DFT results

formula & system & theory & remark & O 1s binding energy shift in the initial-state approximation, relative to the O mean in the pristine film [eV] & initial-state O 1s core-level binding energy shift relative to the same atom in the defect-free structure [eV] \\
\hline
amorphous oxide of In and Zn in the atomic ratio 1:1 & O atom (bonded to 1 In and 3 Zn; 3.08 Å from the defect) at an O vacancy holding one H (charge +1; as H on metal; the missing O was bonded to 3 In and 1 Zn; nearest metals Zn at 1.9 Å, In at 2.2 Å, In at 2.6 Å, In at 2.7 Å and Zn at 2.7 Å) & r2SCAN meta-GGA & not checked against measurements; a learned potential made the glass; without the cell's charged background, about 0.2 eV higher per unit of positive charge; with the core hole its sign may differ & -0.28 & -0.03 \\